DFT results

NiCoPtAl3 [P4mm]; PET-OMat-S (machine-learned potential); volume 12.8 Å³ per atom
LiRuGa2, slab cut parallel to the (110) plane, about 11 Å thick; RPBE; work function 3.94 eV
TaMoS4 [Cm, no. 8], freestanding sheet, 2 layers; PBE+D3(BJ); density of states within about 0.2 eV of the Fermi level 0.446 states/eV per atom
MoReSn2S8 [Pmm2, no. 25], zirconium on the tin site (site 2 of 2), 1 in 4; DFT-LDA; density of states within about 0.4 eV of the Fermi level 0.319 states/eV per atom
ordered Mg0.375Zn0.625O [Imm2, no. 44], neutral zinc-on-magnesium antisite (site 2 of 3), 32-atom cell, from the pure elements; DFT-LDA (remark: doubtful: it includes the strain energy of another functional's geometry); formation energy 2.46 eV
β-lithium arsenate; LAK; computed band gap 4.99 eV
CuPt-ordered InGaSb2 [R3m], (11-20) surface, 8.9 Å film; DFT (PBEsol); ionization energy 4.49 eV
PdNi [Pmmn], (100) surface, 8.1 Å film; DFT (PBE); work function 4.63 eV
ordered Ga0.8Al0.2P0.2As0.8 [P1, no. 1], neutral arsenic vacancy (site 1 of 4), 30-atom cell; PW91 (remark: doubtful: the moment doesn't fit the electron count, so bands are partly filled on this k-mesh); computed widest gap near the Fermi level 0.256 eV; computed gap between filled and empty levels 0.000 eV
fcc titanium; DFT (PBE); density of states within about 0.4 eV of the Fermi level 1.703 states/eV per atom
PdNi3Ge2Si2 [Pm, no. 6]; WC (remark: doubtful: it includes the strain energy of another functional's geometry); formation energy -0.45 eV per atom
tungsten, substitutional molybdenum atom, 1 in 32; revPBE; density of states within about 0.4 eV of the Fermi level 0.469 states/eV per atom
iron(0 0 1) [Fm-3m, no. 225], 18.7 Å film; r2SCAN meta-GGA (remark: doubtful); surface energy 3.69 J/m²; vs expt.: Fe (phase not stated): mean surface energy 1.95 J/m² (solid-vapor surface)
In2GaP2Sb [P3m1]; DFT (PBEsol) (remark: doubtful); shear modulus (Hill average) 18.94 GPa; Young's modulus (Hill average) 51.25 GPa; elastic constant C11 81.52 GPa; elastic constant C12 54.01 GPa; elastic constant C13 33.18 GPa; elastic constant C33 120.1 GPa
Al4Ga2TeSe5, freestanding sheet; DFT (PBE) (remark: doubtful); ionization energy 6.02 eV
ordered Sn0.5Ge0.5S0.25Se0.75 [Pm, no. 6], freestanding sheet, 1 layer; DFT-LDA; electron effective mass 0.43 electron masses
Pb3Si2C3 [P3m1, no. 156], freestanding sheet, 1 layer; WC (remark: doubtful: it includes the strain energy of another functional's geometry); formation energy 0.55 eV per atom
KCrS2 [R-3m]; MACE-MPA-0 (machine-learned potential); formation energy -0.94 eV per atom
calcium oxide, slab cut parallel to the (001) plane, about 14 Å thick, with Mg for the outermost Ca; DFT (PBEsol); mean distance to the nearest neighbour 2.234 Å; height between the outermost atoms 11.65 Å; distance from a replaced site to the nearest atom of the rest of the film 2.088 Å
TeSe5(1 0 0) [C2, no. 5], 15.8 Å film; DFT (PBEsol); surface energy 0.37 J/m²
ordered Si0.5Ge0.5 [Pmma, no. 51], neutral silicon vacancy, under -1.2% of biaxial strain in the (100) plane ({110} on the underlying cubic axes), 32-atom cell, Si-rich; DFT (PBEsol); formation energy 2.90 eV
ordered WS1.25Se0.75 [Pm, no. 6], vanadium on the tungsten site (site 3 of 4), 25% V; r2SCAN+D3(BJ); lattice constant a 5.580 Å; lattice constant b 3.218 Å; lattice constant c 12.53 Å; mean distance from the doped site to its 6 nearest neighbours 2.400 Å; change in volume per atom -1.234 %
zinc zirconate [R3c, no. 161]; revPBE; computed smallest direct gap 4.096 eV
barium selenide [I4/mmm, no. 139], neutral barium vacancy, under -0.75% of biaxial strain in the (001) plane, 32-atom cell; HSE03; computed widest gap near the Fermi level 2.408 eV; computed gap between filled and empty levels 0.000 eV; largest spin moment on one atom 0.162 μB; vs expt.: undoped BaSe (Fm-3m): band gap 3.7 eV
Al5P3As2 [I-4m2], Si substituting for Al (next to 4 As), 1 in 25; DFT-LDA (remark: doubtful: it includes the strain energy of another functional's geometry); substitution energy 1.56 eV
Ni3IrSi4 [Pm]; PET-OMat-S (machine-learned potential); shear modulus (Hill average) 74.02 GPa; Young's modulus (Hill average) 194.8 GPa; Poisson's ratio (Hill average) 0.316
NaCl, (001) film, about 14 Å thick, with Ag for the outermost Na; r2SCAN meta-GGA; ionization energy 5.97 eV
alpha-germanium telluride(11-20), 8.4 Å film; HSE06@PBE; ionization energy 4.99 eV
ordered In0.5Ga0.5Te(11-20) [R-3m, no. 166], 8.5 Å film; DFT (PBEsol); surface energy 0.32 J/m²
Ta5As4(1 1 0) [I4/m, no. 87], 20.8 Å film; DFT (PBEsol); mean distance to the nearest neighbour 2.622 Å; distance between the film's outermost nuclei 18.56 Å; shortest distance between two atoms 2.580 Å
HfZrO4 [Cmmm], (010) surface, 13.8 Å film; WC; ionization energy 7.28 eV
CoNiAl2(1 1 0) [P4/mmm, no. 123], 4.0 Å film; DFT (PBEsol); work function 4.81 eV